At the r²SCAN+rVV10 level, a substrate-free film of 8 cation layers cut parallel to (10-10) from a wurtzite-type GaN crystal (P63mc) (bare surfaces) (remark: not checked against measurements) shows a surface stress f_xx (x along the 3.19 Å cell edge, tensile > 0) of -2.01 N/m, a surface stress perpendicular to the 3.19 Å cell edge (tensile positive) of -1.17 N/m and a magnitude of the surface shear stress along the 3.19 Å cell edge of 0.00 N/m.